{"formula": "Ca/CdSe(101̄0) Schottky contact", "xc": "r²SCAN", "interfacial energy σ [J m-2]": -4.46}
{"formula": "GdSi/InGaAs₂(001) Schottky contact", "xc": "r²SCAN", "interfacial energy σ [J m-2]": -0.166}
{"formula": "TiN/ZnSe(001) Schottky contact", "xc": "r²SCAN", "interfacial energy σ [J m-2]": 1.23}
{"formula": "Sc/AlAs(110) Schottky contact", "xc": "r²SCAN", "interfacial energy σ [J m-2]": -1.77}
{"formula": "In/Cd₂SeTe(110) Schottky contact", "xc": "r²SCAN", "interfacial energy σ [J m-2]": 0.0868}
{"formula": "CoSi on Ge(111)", "xc": "r²SCAN", "interfacial energy σ [J m-2]": 1.55}
{"formula": "NbB2 on AlSb(110)", "xc": "r²SCAN", "interfacial energy σ [J m-2]": 1.10}
{"formula": "Os/AlGaAs₂(110) Schottky contact", "xc": "r²SCAN", "interfacial energy σ [J m-2]": 1.96}